Task: estimate the rigid-ion Morse (force field) result for beta-Al2TiO5 (+1.2% axial strain in the [010] direction) (remark: doubtful: it relaxed to a cell whose proportions differ from the given one's by over 8%).
Answer: total energy per atom referenced to zero strain 0.995 meV/atom and uniaxial stress σ (positive in tension) 2.562 GPa

Q: What does PBEsol+SOC give for Co2Fe3 (C2/m, monoclinic)?
A: The theoretical bandgap energy is 0.0 eV.

Q: What does r2SCAN meta-GGA give for Sr4GeTeI2 (P2/m, monoclinic) (-3% axial strain in the [100] direction)?
A: The total energy per atom referenced to zero strain is 4.426 meV/atom and the uniaxial stress σ (positive in tension) is -1.203 GPa.

Task: estimate the DFT (PBEsol) result for Ba2HfZrSi2O10 (P-1, triclinic) (remark: doubtful).
Answer: direction-averaged hole mass mh (harmonic mean) 1.502 m_e

Task: estimate the DFT (PBEsol) result for TiPtSi (F-43m).
Answer: theoretical bandgap energy 0.9 eV

Task: estimate the PET-MAD-S 1.6 (machine-learned potential) result for Ag3AuTeSe (R3, rhombohedral) (biaxial ε∥ = +0.8%, (0001) plane).
Answer: total energy per atom referenced to zero strain 0.638 meV/atom and mean biaxial stress (tension positive) 0.535 GPa

Task: estimate the r2SCAN meta-GGA result for Rb2PdBr4 (I4/mmm, tetragonal).
Answer: mean atomic volume 38 A^3/atom

Q: What does DFT (PBEsol) give for Fr2AsIBr4 (I4mm, tetragonal) (lattice parameters set to Fr2PIBr4 values)?
A: The static dielectric constant is 8.

Task: estimate the DFT-LDA result for RbCd4P2As (P4/mmm) (remark: doubtful: the gap is so narrow that the bands may be crossed or inverted).
Answer: theoretical bandgap energy 0.1 eV

Task: estimate the DFT (PBEsol) result for K2Te5 (C2/m, monoclinic).
Answer: min. optical phonon freq. at Γ (imag. as negative) 42.54 cm⁻¹

Q: What does DFT (PBEsol) give for Mn3ZnC (Pm-3m) (+1.2% biaxial strain in the (110) plane)?
A: The min. optical phonon freq. at Γ (imag. as negative) is 170.1 cm⁻¹.

Q: What does SevenNet-0 (machine-learned potential) give for Pb2H2O2ClBr (P3m1, trigonal)?
A: The elastic stiffness c44 is 8.56 GPa, the isotropic Poisson ratio (VRH) is 0.354, the speed of sound (longitudinal, polycrystalline) is 2.914 km/s, the aggregate shear-wave velocity VS is 1.384 km/s and the elastic-constant Debye temperature TD is 169.9 K.